First-principles data

spinel ZnIn2O4 (Fd-3m) was studied in an optimally tuned hybrid (PBE-based, with a spin-orbit correction), where its computed excess of the least direct gap over the band gap, by the optimally tuned hybrid equals 0.02 eV.

FO2RbS (P21/m) was studied in an optimally tuned hybrid (PBE-based, with a spin-orbit correction), where its computed excess of the least direct gap over the band gap, by the optimally tuned hybrid equals 0.00 eV.

Al$_2$CaO$_4$ (P2$_1$/m) was studied in an optimally tuned hybrid (PBE-based), where its computed excess of the least direct gap over the band gap, by the optimally tuned hybrid equals 0.00 eV, its tuned share of exact exchange at short range equals 33.6 % and its spread of the Wannier function that it's tuned on equals 0.96 Å².

chalcopyrite SnMgAs$_2$ (I$\bar{4}$2d) was studied in an optimally tuned hybrid (PBE-based, with a spin-orbit correction), where its computed excess of the least direct gap over the band gap, by the optimally tuned hybrid equals 0.00 eV.